According to r2SCAN, tetragonal NaAmNb4O12 (I4/mmm, No. 139) has an O 2p PDOS per atom integrated over occupied states of 4.9 and a normalized first moment of the occupied O 2p projected density of states about the VBM of -3.71 eV.
According to HSE06, C6H8N2O4S (P21/m) has a calculated band gap of 4.61 eV.
At the r2SCAN level, hexagonal CaRh3B2 (P6/mmm, No. 191) shows an average atomic basin volume of calcium from Bader analysis of 12.4 Å^3, an average atomic basin volume of rhodium from Bader analysis of 16.8 Å^3 and an average atomic basin volume of boron from Bader analysis of 7.7 Å^3.
According to r2SCAN, hexagonal Hf4AlC2S (P-6m2, No. 187) has a G of 124 GPa, an elastic modulus (E) of 296 GPa, a Poisson's ratio of 0.19, a mass density of 10.5 g/cm3, a B of 159 GPa and a universal anisotropy factor AU of 0.02.
According to r2SCAN, hexagonal Hf2Ti3Ir (P63/mmc, No. 194) has a site-resolved magnetic moment (Hf) of 0.05 Bohr magnetons, a site-resolved magnetic moment (Ti) of 0.17 Bohr magnetons and a site-resolved magnetic moment (Ir) of -0.06 Bohr magnetons.
At the r2SCAN level, AlB2-type HfB2 (P6/mmm, No. 191) shows a L* of 77, an a* coordinate in CIELAB color space of 1, a b* value of 0.00 and a metric chroma C*ab of 2.
At the r2SCAN+rVV10 level, triclinic C16H18Cl2N2OZn (P-1, No. 2) shows an electron density-of-states effective mass of 7.6 m0, an effective density of states in the conduction band at 300 K of 5.3e+20 cm⁻³, an energy separation between the two lowest conduction bands of 0.05 eV, a hole eff. mass of 12 m0, a m*_DOS,h of 6.8 m0 and a Nv at 300 K of 4.4e+20 cm⁻³.
According to r2SCAN, monoclinic Sc6As2Te3Se (C2/m, No. 12) has an unscreened Drude plasma energy of 3.01 eV, a lowest bare plasma energy over all polarisations of 2.16 eV, a position of the lowest plasmon resonance of 17.17 eV, a fraction of incident sunlight absorbed by an opaque specimen of 60 %, a daylight transmittance of a 10 nm film of 52 % and a hyperbolic spectral bandwidth Δ(ħω) of 0.46 eV.
According to r2SCAN, orthorhombic LaPd2Al3 (Cmcm, No. 63) has an optical absorption per unit volume of a small spherical particle in water between 400 and 700 nm of 19 μm²/μm³ and an optical absorption per unit volume of a small spherical particle in water between 700 and 1350 nm of 5.7 μm²/μm³.
According to r2SCAN+rVV10, hexagonal Ba3Sr3Sb4As2 (P-62m, No. 189) has an electron band mass of 0.15 m0.
At the r2SCAN+rVV10 level, orthorhombic CsDyZnS3 (Cmcm, No. 63) shows a normalized first moment of the occupied S 3p projected density of states about the VBM of -1.70 eV.
According to HSE06, SrLaGaO4 (I4mm) has a calculated band gap of 4.78 eV.
According to r2SCAN, tetragonal Zr5Ge3 (I4/mcm, No. 140) has a mean atomic volume of 19.8 Å³/atom.
According to r2SCAN, tetragonal BaRhGe3 (I4mm, No. 107) has an enthalpy of formation of -0.59 eV/atom.
According to r2SCAN, SiB6 (R-3m) has an optical absorption per unit volume of a small spherical particle in water between 400 and 700 nm of 18 μm²/μm³ and an optical absorption per unit volume of a small spherical particle in water between 700 and 1350 nm of 12 μm²/μm³.
According to r2SCAN+rVV10, C13H16S5 (P21) has an average atomic basin volume of carbon from Bader analysis of 8.7 Å^3, an average atomic basin volume of hydrogen from Bader analysis of 6.8 Å^3 and an average atomic basin volume of sulfur from Bader analysis of 26.4 Å^3.